{"formula": "bare W(110) surface", "case": "reaction MeSH → SMe* + H* (by S-H scission; MeSH = methanethiol), 1.13 nm² cell, gas at 10 Pa", "xc": "transition-state theory on rev-vdW-DF2//r²SCAN+rVV10", "remark": "this method missed its lab check on sticking probabilities; an upper limit; no saddle was found", "log10 of the net rate per site in s⁻¹, ignoring competing reactions (150 °C)": 4.6, "log10 of the net rate per site in s⁻¹, ignoring competing reactions (250 °C)": 4.5, "log10 of the net rate per site in s⁻¹, ignoring competing reactions (350 °C)": 4.5, "log10 of the net rate per site in s⁻¹, ignoring competing reactions (450 °C)": 4.5}
{"formula": "adsorbate-free α-Al2O3(0001)", "case": "ordered monolayer of the carboxylic acid C19H38O2 (R-COOH → RCOO* + H*, R = octadecyl, H* on a surface anion), 5.11 molecules per nm², 1 per cell", "xc": "r²SCAN+rVV10 on rev-vdW-DF2 geometries", "remark": "not checked against measurements", "reaction energy per molecule (from the uncoated surface and the gas, negative if favourable) [eV]": -3.59}
{"formula": "reactant-side complex (gas-phase silylation, CuCl + SiHCl3 → Cu(SiCl3) + HCl)", "case": "singlet", "xc": "ωB97X-D3(BJ)", "Cu-Cl distance (bond that the reaction breaks) [Å]": 2.09, "Cu-Cl Mayer bond order (bond that the reaction breaks)": 0.97, "H-Si distance (bond that the reaction breaks) [Å]": 1.46, "H-Si Mayer bond order (bond that the reaction breaks)": 0.95, "Cu-Si distance (bond that the reaction forms) [Å]": 2.93, "Cu-Si Mayer bond order (bond that the reaction forms)": 0.08}
{"formula": "β-trisilicon tetranitride", "case": "O_i-Si_N complex, charge -1, on the N site with 3 Si at 1.73 to 1.74 Å, atom: O with 2 Si at 1.64 to 1.81 Å, part of the defect", "xc": "PBEsol ΔSCF on r²SCAN geometries", "remark": "such values missed their lab check", "core-level O 1s binding-energy shift (relative to O on N's site at charge +1) [eV]": -4.57}
{"formula": "amorphous HfO2 surface bearing 6.7 OH groups per nm²", "case": "reaction O-H* + HfCp(OMe)3 → O-Hf(C5H5)(OMe)2* + MeOH (HfCp(OMe)3 = (cyclopentadienyl)trimethoxohafnium), 1.19 nm² cell, gas at 10 Pa", "xc": "transition-state theory on ωB97M-V//r²SCAN+rVV10", "remark": "not checked against measurements; includes a surface proton's move; one patch of a glass that a learned potential made", "Arrhenius activation energy of desorption of the gaseous product (250 °C) [eV]": 0.49, "log10 of the rate constant of desorption of the gaseous product in s⁻¹ (250 °C)": 12.2}
{"formula": "CH3N* → CH2N* + H* on Al/Ni-terminated NiAl(110)", "xc": "rev-vdW-DF2", "C-H distance in the transition state (breaking bond) [Å]": 1.63, "magnitude of the transition state's imaginary frequency (rigid slab) [cm-1]": 783, "net Bader charge on the adsorbate in the transition state [e]": -1.35, "zero-point correction to the forward barrier [eV]": -0.15}
{"formula": "amorphous In-Ga oxide (In:Ga = 1:5)", "case": "O atom (bonded to 3 Ga; 3.59 Å from the defect) at interstitial H (charge -1; as H on metal; nearest metals Ga at 1.6 Å, In at 2.5 Å, Ga at 3.0 Å, Ga at 3.2 Å and Ga at 3.5 Å)", "xc": "r2SCAN", "remark": "not checked against measurements; a learned potential made the glass; usually not the lowest form at this charge; without the cell's charged background, about 0.2 eV higher per unit of positive charge; with the core hole its sign may differ", "initial-state O 1s binding-energy shift (relative to its element's mean in the defect-free film) [eV]": -0.35, "initial-state O 1s binding-energy shift (relative to the same atom without the defect) [eV]": -0.09}
{"formula": "bare Mo(110) surface", "case": "reaction [C2H5O]* + Ru(tmm)(CO)3 → [C2H5O]Ru(tmm)(CO)2* + CO (Ru(tmm)(CO)3 = tricarbonyl(trimethylenemethane)ruthenium) at a full inhibitor layer of ethanol (bound by EtOH → C2H5O* + ½ H2; 5.9 per nm²), 1.54 nm² cell", "xc": "rev-vdW-DF2//r²SCAN+rVV10", "remark": "not checked against measurements; from a constrained structure, not a true saddle", "transition-state energy (relative to the separated reactants) [eV]": 2.92, "activation barrier (from the adsorbed state) [eV]": 3.27}
{"formula": "H_i defect in amorphous In-Ga-Zn oxide, cation ratio In:Ga:Zn = 4:1:1", "xc": "HSE06 (relaxed in HSE06) + transition-state theory with r²SCAN prefactors", "remark": "a learned potential made the glass; the activation energy is too high, to judge by measurements", "standard deviation over samples of the activation energy of the defect's diffusivity (charge +1, 100 to 400 °C) [eV]": 0.18}
{"formula": "bixbyite diindium trioxide", "case": "N_i center, in its lowest form at each charge", "xc": "r2SCAN", "remark": "not checked against measurements", "relaxation volume (charge +2, Fermi level at the valence band top) [Å³]": 12.6, "relaxation volume (charge +2, Fermi level at the conduction band bottom) [Å³]": 23.4}
{"formula": "amorphous indium-zinc oxide (1:1 In:Zn)", "case": "In atom (neighbours O at 2.15, 2.16, 2.20, 2.25, 2.25 and 2.27 Å; nearest metal Zn at 3.02 Å; 3.97 Å from the defect) at interstitial H (charge 0; as H on metal; nearest metals Zn at 1.6 Å, Zn at 1.9 Å, In at 2.4 Å, Zn at 3.1 Å and Zn at 3.2 Å)", "xc": "LAK on r²SCAN geometries", "remark": "a learned potential made the glass; the structure isn't a minimum in HSE06; this form is never the stable one in HSE06", "net s spin on the atom (in its PAW sphere) [electrons]": -0.001, "net p spin on the atom (in its PAW sphere) [electrons]": -0.001, "net d spin on the atom (in its PAW sphere) [electrons]": 0.001}
{"formula": "third intermediate in the aqueous cleavage of the Si-N bond of Si(NH2)2F-NHSiH3 (a cluster model of silicon nitride) by HF", "case": "2 further explicit waters, etchant at 1 mol/L, associative path; at this point: adduct", "xc": "ωB97M-V/SMD//B3LYP-D4", "Si-N Wiberg bond order (bond to the leaving group)": 0.49, "intrinsic atomic orbital charge on the central Si [e]": 1.86, "intrinsic atomic orbital charge on the leaving N [e]": -0.97, "Si-O Wiberg bond order (new bond)": 0.60}
{"formula": "V_O near the interface of m-HfO2 (001) over amorphous SiO2", "case": "5.9 Å into the monoclinic HfO2 from interface 1, at a site bonded to 3 Hf", "xc": "HISS", "remark": "one site in one model; the same calculation in HSE06 missed its lab check", "transition level above valence band of monoclinic HfO2 (+2/+1) [eV]": 4.14, "transition level above valence band of monoclinic HfO2 (+1/0) [eV]": 4.69, "transition level above valence band of monoclinic HfO2 (0/-1) [eV]": 6.19, "transition level above valence band of monoclinic HfO2 (-1/-2) [eV]": 6.38}
{"formula": "polar orthorhombic (Pca21) HfO2 with Be on 3.12% of the cation sites and compensating vacancies on 1.56% of the O sites", "case": "(001) film at -2% biaxial strain, one quasi-random Hf31BeO63 cell", "xc": "r²SCAN+rVV10", "effective coordination number of Be": 3.0, "mean bond length of Be [Å]": 1.563, "effective coordination number of Hf": 6.7, "mean bond length of Hf [Å]": 2.111, "effective coordination number of O": 3.3, "mean bond length of O [Å]": 2.085}
{"formula": "reactant complex of the gas-phase ligand exchange WH2Cp2 + Al(CH3)3 → WH(CH3)Cp2 + AlH(CH3)2", "case": "singlet", "xc": "r²SCAN-D4//ωB97X-D3(BJ)", "remark": "not checked against measurements", "enthalpy at 298 K relative to the separated reactants [kJ/mol]": -69.4}
{"formula": "GeAsSe", "sg": "Pnna", "case": "Cl_Se center, with the pure elements as reservoirs", "xc": "r²SCAN+rVV10 with HSE06 band edges", "remark": "not checked against measurements", "formation energy with Fermi level in mid gap [eV]": 0.06, "most stable charge with Fermi level in mid gap [e]": 1}
{"formula": "O vacancy holding one H in amorphous In-Zn oxide (In:Zn = 1:3)", "case": "mean over sites", "xc": "HISS", "remark": "a learned potential made the glass; not checked against measurements; some of its traps are shallow in r2SCAN, and may ionise in a larger cell", "transition level below conduction band (+1/-1) [eV]": -0.76, "transition level below conduction band (+1/-1, after any downhill hop at each charge) [eV]": -0.80}
{"formula": "4H-carborundum", "sg": "P63mc", "case": "F_i-O_C complex, in its lowest form at each charge", "xc": "DD-r²SCAN", "remark": "not checked against measurements", "relaxation volume (charge 0) [Å³]": 10.9, "slope of the formation energy with tensile biaxial strain in the (001) plane (charge 0) [meV/%]": -233, "slope of the formation energy with tensile strain under uniaxial stress along [100] (charge 0, minimum over orientations) [meV/%]": -133, "slope of the formation energy with tensile strain under uniaxial stress along [100] (charge 0, maximum over orientations) [meV/%]": -13}
{"formula": "Cl-terminated Si0.5Ge0.5(100)-(2×1) with one Cl per dimer atom", "case": "etch step (*Ge)SiCl3 → *GeCl + SiCl2(g) (SiCl2 leaving; once the site has reacted with 2 HCl), at the Si that starts bonded to Cl at 2.03, Cl at 2.03, Cl at 2.04 and Ge at 2.43 Å, whose 2.03 Å bond breaks, whose 2.43 Å bond breaks, 1.22 nm² cell", "xc": "transition-state theory on HSE06-D3(BJ)//r²SCAN+rVV10", "remark": "r2SCAN+rVV10 missed its lab check on barriers; includes the strain of a crowded layer; one random arrangement of the alloy", "log10 of the rate constant of crossing the barrier in s⁻¹ (25 °C)": -20.1, "log10 of the rate constant of crossing the barrier in s⁻¹ (250 °C)": -5.5, "log10 of the rate constant of crossing the barrier in s⁻¹ (600 °C)": 2.2}
{"formula": "zirconium(IV) oxide", "sg": "P42/nmc", "case": "Pd_i center", "xc": "r2SCAN", "Bader charge of the Pd atom (defect charge +4) [e]": 1.36, "Bader charge of the Pd atom (defect charge +1) [e]": 0.51, "Bader charge of the Pd atom (defect charge 0) [e]": 0.14}
{"formula": "process e⁻ + TiF2(NH2) → TiF2 + NH2⁻ (dissociative attachment, gas phase)", "xc": "B2GP-PLYP-D3(BJ)//ωB97X-D3(BJ)", "remark": "not checked against measurements", "thermochemical threshold energy at 0 K [eV]": 3.43}
{"formula": "O-adsorbed Pt(111) (θ = 30.0 O/nm², initially adsorbate-free surface)", "case": "0.80 nm² cell", "xc": "r²SCAN+rVV10", "remark": "a rebuilt layer, which a real surface needn't reach; from a provisional projection; r2SCAN+rVV10's magnetism here may be an artefact", "mean O-Pt ICOHP (added O bonded to 3 Pt) [eV]": -3.21, "mean O-Pt bond order ICOBI (added O bonded to 3 Pt)": 0.46}
{"formula": "gas-phase dissociation MgCl(OMe)⁻ → MgCl + OCH3⁻", "xc": "ωB97M-V//ωB97X-D3(BJ)", "remark": "not checked against measurements", "dissociation energy at 0 K [eV]": 3.15}
{"formula": "bare Cu(111) surface", "case": "reaction Hf(NMe2)4 → C8H23HfN4* + H* (by C-H scission; Hf(NMe2)4 = tetrakis(dimethylamido)hafnium) at a full inhibitor layer of (dimethylamino)dimethyl(octyl)silane (bound by SiMe2(nOct)(NMe2) → SiC12H28N* + ½ H2; 1.3 per nm²), 1.48 nm² cell", "xc": "r²SCAN+rVV10", "remark": "not checked against measurements; an unconfirmed saddle; the inhibitors move aside, over an unknown barrier", "transition-state energy (relative to the separated reactants) [eV]": 0.54, "activation barrier (from the adsorbed state) [eV]": 1.29}
{"formula": "bare Ru(0001)", "case": "reaction Hf(NMe2)4 → C8H23HfN4* + H* (by C-H scission; Hf(NMe2)4 = tetrakis(dimethylamido)hafnium) at a full inhibitor layer of 1,3-dimethylimidazol-2-ylidene (bound by IMe → C5H7N2* + ½ H2; 3.8 per nm²), 1.57 nm² cell", "xc": "rev-vdW-DF2//r²SCAN+rVV10", "remark": "not checked against measurements; a higher saddle may lie on the way", "transition-state energy (relative to the separated reactants) [eV]": 2.46, "activation barrier (from the adsorbed state) [eV]": 3.06, "shift of the transition-state energy by the inhibitor (inhibited less uninhibited surface, each at its best site) [eV]": 5.30}
{"formula": "cubic strontium titanium trioxide", "sg": "Pm-3m", "case": "Ta_Ti center, with the pure elements as reservoirs", "xc": "rev-vdW-DF2 with HSE06 band edges", "remark": "not checked against measurements", "formation energy with Fermi level in mid gap [eV]": -0.59, "most stable charge with Fermi level in mid gap [e]": 1}
{"formula": "the reaction 2 Ni(PF3)4(g) + SiHCl3(g) + H2(g) → Ni2Si(s) + 8 PF3(g) + 3 HCl(g)", "xc": "ωB97M(2) with measured sublimation enthalpies and rev-vdW-DF2's formation energy of the solid", "remark": "the same calculation in ωB97M-V missed its lab check", "reaction enthalpy at 298 K [eV]": 8.05}
{"formula": "ZnInGaO4", "sg": "R3m", "case": "P on O's site, ordered model, (3 Ga + 1 Zn)-coordinated O site, charge -1, no free-carrier scattering, averaged over directions", "xc": "r²SCAN + T-matrix and Boltzmann transport", "remark": "this method missed its lab check on dopants that give free carriers; the defect's scattering is probably a little low; the real, disordered material conducts heat much less well", "lattice thermal conductivity at 300 K (1e17 defects/cm³) [W/(m K)]": 24.7, "lattice thermal conductivity at 300 K (1e18 defects/cm³) [W/(m K)]": 24.5, "lattice thermal conductivity at 300 K (1e19 defects/cm³) [W/(m K)]": 22.9, "lattice thermal conductivity at 300 K (1e20 defects/cm³) [W/(m K)]": 17.1, "lattice thermal conductivity at 300 K (1e21 defects/cm³) [W/(m K)]": 9.08}
{"formula": "amorphous Ga2O3", "case": "Ga atom (bonded to 4 O; to 5 O without the defect; 2.12 Å from the defect) at an O vacancy (charge 0; the missing O was bonded to 4 Ga; nearest metals Ga at 1.4 Å, Ga at 2.0 Å, Ga at 2.1 Å, Ga at 2.2 Å and Ga at 3.4 Å)", "xc": "HSE06 on r²SCAN geometries", "remark": "such values missed their lab check; a learned potential made the glass", "quadrupole coupling C_Q of ⁷¹Ga [MHz]": -18.5}
{"formula": "gas-phase reaction CH3CCC(CH3)O → CH3C(O)CCCH2 + H", "xc": "r²SCAN-D4//PBE0-D3(BJ)", "remark": "not checked against measurements", "reaction enthalpy at 298 K [kJ/mol]": 345.4}
{"formula": "cobalt at the coincidence-lattice interface between the (111) face of Cu and the (0001) face of Ti", "case": "one solute atom per 0.66 nm², matched at 4:3 surface cells, rotated by 30°, Ti strained by -0.6% and -0.6%", "xc": "r2SCAN", "remark": "not checked against measurements; an idealized interface, with no sites tried inside the Ti; the conductor would break within itself first", "free-surface segregation energy from a substitutional site in bulk Cu (negative if bound) (solute on the Ti fracture surface) [eV]": 0.10}
{"formula": "polar orthorhombic (Pca21) HfO2 with Co on 6.25% of the cation sites and compensating vacancies on 3.12% of the O sites", "case": "stress-free, one quasi-random Hf30Co2O62 cell", "xc": "PBEsol", "mean static permittivity (at fixed strain)": 22.1, "static permittivity along the long axis a (at fixed strain)": 19.8, "static permittivity along b (at fixed strain)": 23.4, "static permittivity along the polar axis c (at fixed strain)": 23.2}